a mean-field microkinetic model on r²SCAN+rVV10//rev-vdW-DF2 (worse than guessing on published processes) predicts that thermal atomic layer deposition of Rh on Rh(111) using [RhCl(CO)<sub>2</sub>]2 and Zn(C<sub>2</sub>H<sub>5</sub>)<sub>2</sub> (doses: 10 Pa for 2 s then 100 Pa for 10 s, with 5 s purges) (remark: this model missed its lab check; the model has no sink for the precursor's carbon, so any that stays limits growth; saturation is unsure, as dense layers rebuild the surface; the slab's lower magnetic state isn't used; no growth of Rh, with solid C favoured; that may be false, as this functional puts deposition too far uphill) has a net Rh growth per cycle (100 °C) of 0.00 atoms/nm².